crystal, case, theory, remark, IS energy vs. isolated neutral passivated site + HF(g) [eV], "energy at the top of the reaction barrier, taking the isolated uncharged passivated site plus HF in vacuum as zero [eV]", final-state energy minus the summed energies of the separate neutral passivated site and gas-phase HF molecule [eV], "ΔE of reaction, isolated reactants to isolated products [eV]"
"germanium dangling bond with two Si back-bonds and one Ge back-bond near the SiO₂/Si₀.₂₅Ge₀.₇₅(001) interface, Si₀.₂₅Ge₀.₇₅ relaxed", "0.9 Å into the Si0.25Ge0.75 from interface 1, total charge 0, reaction: Ge-H + HF → Ge-F + H2", r²SCAN, one path at one site in one model; an end point may not be fully relaxed; not checked against measurements, -0.26, 1.49, 0.57, -0.40